Computed values

At the DFT-PBE level, ThRh2Be2 (I4/mmm) shows a ρ of 9.81 g/cm³, a formation energy with respect to competing phases of -5 meV/atom, a cohesive energy of the solid of 5.72 eV atom⁻¹ and a DOS at E_F of 0.41 per eV per atom.
According to DFT (r2SCAN), Ni₃Sn (Pmmn) has a ρ of 9.76 g/cm³, a formation energy with respect to competing phases of 14 meV/atom, a cohesive energy of the solid of 4.43 eV atom⁻¹ and a DOS at E_F of 0.57 per eV per atom.